Computed values

At the r2SCAN+rVV10 level, orthorhombic ordered Ga0.5Al0.5Te [Pnma, no. 62] shows a shortest Al–Te distance of 2.62 Å and a shortest Ga–Te distance of 2.96 Å. At the r2SCAN level, Sc11Cu4Al9 [Cmmm] shows a shortest Sc–Cu distance of 2.65 Å, a shortest Cu–Al distance of 2.74 Å and a shortest Sc–Al distance of 2.91 Å. According to r2SCAN, hexagonal Mg3Yb4H14 [P-62m, no. 189] has a shortest Mg–H distance of 1.81 Å and a shortest Yb–H distance of 2.25 Å. At the r2SCAN+rVV10 level, monoclinic UCdTl2S4 [P2/m, no. 10] shows a shortest U–S distance of 2.68 Å, a shortest Cd–S distance of 2.74 Å and a shortest Tl–S distance of 3.14 Å. According to r2SCAN+rVV10, rhombohedral SnMgLi2Br6 [R3, no. 146] has a shortest Li–Br distance of 2.64 Å, a shortest Mg–Br distance of 2.66 Å and a shortest Sn–Br distance of 2.92 Å. At the r2SCAN+rVV10 level, hexagonal MoTaSe2S2 [P-6m2, no. 187] shows a shortest Ta–S distance of 2.47 Å and a shortest Mo–Se distance of 2.53 Å. At the r2SCAN level, La2Pt2Zn3 [C2/m] shows a shortest Pt–Zn distance of 2.63 Å and a shortest La–Pt distance of 3.03 Å. According to r2SCAN+rVV10, monoclinic Tm2LaCs3Se6 [C2/m, no. 12] has a shortest Tm–Se distance of 2.85 Å, a shortest La–Se distance of 3.00 Å and a shortest Cs–Se distance of 3.50 Å. According to r2SCAN+U, monoclinic PuK2Br4Cl2 [C2/m, no. 12] has a shortest Pu–Cl distance of 2.59 Å, a shortest Pu–Br distance of 2.76 Å and a shortest K–Cl distance of 3.14 Å. According to r2SCAN+U, RbPu2Cl7 [Cmmm] has a shortest Pu–Cl distance of 2.72 Å and a shortest Rb–Cl distance of 3.72 Å. According to r2SCAN+U, Ba2FePdO6 [Fm-3m] has a shortest Fe–O distance of 2.00 Å, a shortest Pd–O distance of 2.01 Å and a shortest Ba–O distance of 2.84 Å. At the r2SCAN level, triclinic W2Nb3Ta8 [P-1, no. 2] shows a nearest-neighbour Nb–Nb distance of 2.77 Å and a shortest Ta–W distance of 2.77 Å. At the r2SCAN level, tetragonal In2Cu4MgSc [P4/mmm, no. 123] shows a shortest Cu–In distance of 2.74 Å, a shortest Mg–Cu distance of 2.74 Å and a shortest Sc–Cu distance of 2.75 Å. At the r2SCAN level, Y2NiGa7 [P4mm] shows a shortest Ni–Ga distance of 2.28 Å, a nearest-neighbour Ga–Ga distance of 2.40 Å and a shortest Y–Ga distance of 3.09 Å. At the r2SCAN level, Sr3Mg11 [Immm] shows a nearest-neighbour Mg–Mg distance of 2.96 Å and a shortest Sr–Mg distance of 3.58 Å. According to r2SCAN+rVV10, monoclinic Ga3InNa2I6 [C2/m, no. 12] has a shortest Ga–I distance of 3.13 Å, a shortest Na–I distance of 3.18 Å and a shortest In–I distance of 3.37 Å. According to r2SCAN, cubic Au4LaAs [F-43m, no. 216] has a nearest-neighbour Au–Au distance of 2.80 Å, a shortest Au–As distance of 3.29 Å and a shortest La–Au distance of 3.29 Å. At the r2SCAN level, tetragonal Ga5IrLa [P4/mmm, no. 123] shows a shortest Ir–Ga distance of 2.57 Å, a nearest-neighbour Ga–Ga distance of 2.64 Å and a shortest La–Ga distance of 3.11 Å. At the r2SCAN+U level, rhombohedral IrFeTl2O6 [R-3, no. 148] shows a shortest Ir–O distance of 2.01 Å, a shortest Fe–O distance of 2.04 Å and a shortest Tl–O distance of 2.21 Å. According to r2SCAN, monoclinic AcNa2IO6 [P21/c, no. 14] has a shortest I–O distance of 1.87 Å, a shortest Na–O distance of 2.37 Å and a shortest Ac–O distance of 2.40 Å. According to r2SCAN, orthorhombic Ga4CoCa [Pmma, no. 51] has a shortest Co–Ga distance of 2.28 Å and a shortest Ca–Co distance of 2.94 Å. According to r2SCAN, monoclinic Ga3PtSc3 [C2/m, no. 12] has a shortest Pt–Ga distance of 2.48 Å, a nearest-neighbour Ga–Ga distance of 2.52 Å, a shortest Sc–Ga distance of 2.85 Å and a shortest Sc–Pt distance of 2.86 Å. At the r2SCAN level, orthorhombic Ag2CuY [Cmcm, no. 63] shows a shortest Cu–Ag distance of 2.65 Å and a shortest Y–Cu distance of 2.84 Å. According to r2SCAN, triclinic Pa3Eu4O12 [P1, no. 1] has a shortest Pa–O distance of 2.07 Å and a shortest Eu–O distance of 2.37 Å.